First-principles data

formula  case  method  remark  vertical transition energy for radiative hole capture, initial charge state -2 [eV]  vertical excitation energy from the VBM to the defect level, initial charge state -1 [eV]
m-hafnia  Hg incorporated on the Hf sublattice, net magnetization 1 μB (q = -1), 0 μB (q = -2)  HSE06  the host also self-traps holes; such energies were too low in their lab check  0.63  2.40